Calculated properties

Mg2Rh2Al (I4/mmm), (001) surface, sites: 2; the study of adsorption in the RPA (on RPBE's orbitals and structures); energy of CO on one atom less that at its best other site, in the RPA: -0.30 eV
V4Pt2C3 (P-3m1), (0001) surface, sites: 2; the study of adsorption in the RPA (on RPBE's orbitals and structures); energy of CO on one atom less that at its best other site, in the RPA: -0.33 eV
CaTaN$_{2}$(10$\bar{1}$4) slab (R$\bar{3}$m, no. 166), sites: 2; the study of adsorption in the RPA (on RPBE's orbitals and structures); energy of CO on one atom less that at its best other site, in the RPA: 0.31 eV
CaSmPt$_{2}$(001) slab (Amm2, no. 38); the study of adsorption in the RPA (on RPBE's orbitals and structures); energy of CO on one atom less that at its best other site, in the RPA: 0.02 eV
La$_{2}$Pt$_{6}$Si(0001) slab (P$\bar{3}$m1, no. 164); the study of adsorption in the RPA (on RPBE's orbitals and structures); energy of CO on one atom less that at its best other site, in the RPA: -0.57 eV
ThPd3 (Pm-3m), (111) surface, sites: 2; the study of adsorption in the RPA (on RPBE's orbitals and structures); energy of CO on one atom less that at its best other site, in the RPA: -0.09 eV
Ru$_{3}$Ga(0001) slab (P6$_{3}$/mmc, no. 194); the study of adsorption in the RPA (on RPBE's orbitals and structures); energy of CO on one atom less that at its best other site, in the RPA: 0.21 eV
Ta$_{4}$Au$_{2}$C$_{3}$(0001) slab (P$\bar{3}$m1, no. 164), sites: 2; the study of adsorption in the RPA (on RPBE's orbitals and structures); energy of CO on one atom less that at its best other site, in the RPA: -0.36 eV
ThPd2Si2 (I4/mmm), (112) surface, sites: 2; the study of adsorption in the RPA (on RPBE's orbitals and structures); energy of CO on one atom less that at its best other site, in the RPA: -0.03 eV
Zr$_{2}$Ta$_{2}$C$_{3}$(0001) slab (R$\bar{3}$m, no. 166), sites: 2; the study of adsorption in the RPA (on RPBE's orbitals and structures); energy of CO on one atom less that at its best other site, in the RPA: 0.78 eV
Pd$_{5}$Bi$_{2}$(20$\bar{1}$) slab (C2/m, no. 12); the study of adsorption in the RPA (on RPBE's orbitals and structures); energy of CO on one atom less that at its best other site, in the RPA: -0.02 eV
Ni2Te (P-3m1), (0001) surface, sites: 2; the study of adsorption in the RPA (on RPBE's orbitals and structures); energy of CO on one atom less that at its best other site, in the RPA: 0.67 eV
Rh$_{2}$GaBi(001) slab (P4/nmm, no. 129), sites: 2; the study of adsorption in the RPA (on RPBE's orbitals and structures); energy of CO on one atom less that at its best other site, in the RPA: 0.67 eV
WRu3 (P-6m2), (0001) surface; the study of adsorption in the RPA (on RPBE's orbitals and structures); energy of CO on one atom less that at its best other site, in the RPA: -0.15 eV
Ti$_{2}$CdN(0001) slab (P$\bar{3}$m1, no. 164), sites: 2; the study of adsorption in the RPA (on RPBE's orbitals and structures); energy of CO on one atom less that at its best other site, in the RPA: 0.15 eV
Ir$_{2}$TiAl(111) slab (P4/mmm, no. 123), sites: 2; the study of adsorption in the RPA (on RPBE's orbitals and structures); energy of CO on one atom less that at its best other site, in the RPA: -0.25 eV